Simulation summary

At the r²SCAN level, BaLaNiRuO6 (space group I-4) shows a maximum local spin moment of 1.780 μ_B.
At the r²SCAN level, orthorhombic Sc4CSe2S (space group No. 65) shows a ΔHf of -1.7 eV atom⁻¹.
At the HSE06 level, a film, in (001) orientation, of Fe-Pd-Au compound Fe2Pd8Au (around 12 Å in thickness, indices relative to the ordered structure's axes, outermost Pd exchanged for Cu) shows a calculated band gap of 0.0 eV.
According to r²SCAN, tetragonal Ga2AsBi(110) (space group No. 122) (film thickness 14.9 Å) has a specific surface energy of 0.5 J m-2.
According to HSE06, rhombohedral yttrium nitride (Y5N) (space group No. 166) has a DOS within ~0.2 eV of EF of 0.827 states/eV per atom.
According to r²SCAN, tetragonal Nb-Mn-Rh compound NbMnRh6 (space group No. 123) has a unit-cell parameter a of 5.432 Å and a c lattice constant of 3.834 Å.
At the EAM (force field) level, trigonal Co-Pd-Ni compound Co3PdNi2 (space group No. 156) shows a bulk elastic modulus of 174 GPa.
At the LDA level, substitutional bismuth on the tellurium site in rhombohedral cesium lanthanum telluride (CsLaTe2) (space group No. 166) (substitution level 1/14) (remark: doubtful: it includes the strain energy of another functional's geometry) shows a substitutional energy of 2.6 eV.
At the r²SCAN level, tetragonal hafnium nitride (Hf5N4) (space group No. 87) shows a volume per atom of 13 A^3/atom.
At the HSE03 level, substitutional palladium on the rhodium site in monoclinic Ir-Rh compound Ir4Rh (space group No. 12) (substitution level 1/6) shows a DOS within ~0.4 eV of EF of 0.831 states/eV per atom.
According to PBEsol, substitutional gallium on the tin site in triclinic lead tin sulfide (PbSnS2) (space group No. 2) (substitution level 1/8) has a calculated HOMO-LUMO gap of 0.000 eV.
At the PBEsol level, the (100) surface plane of tetragonal calcium rhodium silicide (CaRh2Si2) (space group No. 139) (film thickness 4.0 Å) shows a specific surface energy of 1.8 J m-2.
At the r²SCAN level, tetragonal Ta-Nb-W-Mo compound TaNbWMo(110) (space group No. 99) (film thickness 11.3 Å) shows a DOS within ~0.2 eV of EF of 0.779 states/eV per atom.
At the HSE06+D3(BJ) level, substitutional chlorine on the sulfur site (site 4 of 4) in hexagonal vanadium tantalum molybdenum sulfide (V2TaMoS8) (space group No. 187) (substitution level 1/24) shows a substitutional energy of -0.5 eV.
According to MACE-MPA-0 (machine-learned potential), Sc2Zr6SO (space group Fm-3m) has a ΔHf of -0.8 eV atom⁻¹.
According to r²SCAN, substitutional indium on the tin site in tetragonal Zn2SnGeAs4 (space group No. 82) (substitution level 1/5) has a unit-cell parameter a of 5.761 Å, a c lattice constant of 11.49 Å, an average distance from the impurity site to the 4 nearest atoms of 2.612 Å and a relative change in mean atomic volume of -0.182 %.